formula; symmetry; system; method; remark; result
cubic In2O3; -; pair made of Ti at the In position and an O interstitial (Ti_In–O_i), charge 0, spin 1/2, on the In site with 6 O at a mean 2.19 Å, about C1 symmetry, nucleus: In with 6 O at 2.13 to 2.21 Å, 2.15 Å from the atom with the most spin; DD-PBE0 on HSE06 geometries; this charge is never the stable one; "indium-115 quadrupole coupling constant eQV_zz/h 186 MHz; spin-up minus spin-down electron count in the atom's Voronoi cell -0.005 electrons"
ZnGaInO4; No. 10; F interstitial defect (F_i), Ga and Zn ordered in rows, charge +2, spin 3/2, about Cs symmetry, nucleus: In with 6 O at 2.14 to 2.25 Å, 6.61 Å from the atom with the most spin, mean of 2 alike; DFT-HSE06; the sign means little, as η is near 1; "indium-115 quadrupole coupling constant eQV_zz/h 145 MHz; quadrupolar asymmetry parameter ηQ 0.90"
corundum (Al2O3); -; In at the Al position (InAl), charge -1, spin 1/2, about C3 symmetry, nucleus: In with 6 O at 2.10 to 2.34 Å, part of the defect and with the most spin; DD-PBE0 on HSE06 geometries; this charge is never the stable one; "indium-115 quadrupole coupling constant eQV_zz/h 147 MHz; spin-up minus spin-down electron count in the atom's Voronoi cell 0.413 electrons"